crystal, space group, system, measured, method, result
T2-phase NaNbO3, -, -, "a = 5.564, c = 3.943 Å (phase II, tetragonal, 873 K); NaNbO3 (orthorhombic, Pbcm): density 4.55 g/cm³", GGA-PBEsol, lattice parameter along the a axis 5.477 angstrom; length of lattice vector c 3.953 angstrom; crystallographic density Dx 4.590 g/cm3; average nearest-neighbor distance 2.082 angstrom; mean bond length at the Nb site for 6-fold coordination 1.977 angstrom
rhombohedral ZrRuN2(11-20), #166, t_film = 8.2 Å, -, GGA-PBEsol, E_surf 3.14 J m⁻²
rhombohedral TlBiSeTe, #160, "Sb replacing Te, on 1 of 7 sublattice sites", -, GGA-PBEsol, lattice parameter along the a axis 4.366 angstrom; length of lattice vector c 22.55 angstrom; average distance from the dopant site to its 6 nearest neighbors 3.168 angstrom; relative change in mean atomic volume -1.852 %
tetragonal ZnGa2S4(101), #121, t_film = 4.7 Å, -, HSE06@PBE, calculated minimum direct energy gap 3.345 eV
wurtzite AlP(10-10), -, t_film = 16.7 Å, -, GGA-PBEsol, electron affinity χ 3.97 eV
rhombohedral ordered InP0.5Sb0.5(11-20), #160, t_film = 8.9 Å, -, GGA-PBE, electron affinity χ 4.00 eV
spinel Sn3N4, Fd-3m, "neutral Sn vacancy (6-fold site), 28-atom cell", -, GGA-PBEsol, total spin magnetic moment of the cell 4 μ_B; maximum site-projected spin moment 0.421 μ_B
monoclinic PbGe5, #12, -, -, PET-OMat-S (machine-learned potential), compression modulus 46 GPa